formula	space group	method	result
Ba₃(PSe₄)(PO₄)	No. 2	r²SCAN	compression modulus 36 GPa
BaIr₂GaGe	No. 129	r²SCAN	principal component of the electric field gradient at the barium site -2.14 ×10²¹ V/m²; Ba-site field-gradient asymmetry parameter 0.00; absolute value of eQV_zz/h at the barium nucleus 12.2 MHz; highest NQR transition frequency for Ba 6.10 MHz; principal component of the electric field gradient at the gallium site 0.05 ×10²¹ V/m²; Ga-site field-gradient asymmetry parameter 0.00